r2SCAN run on Li3NpSe6V2 [#2] finished: electron density-of-states effective mass = 11 m_0, conduction-band effective DOS at 300 K = 9.5e+20 cm^-3, CB1–CB2 separation within the CBM spin channel = 0.41 eV, opposite-spin CB edge relative to the overall CB minimum = 0.99 eV, effective hole mass = 2.8 m_0, m*_DOS,h = 1.9 m_0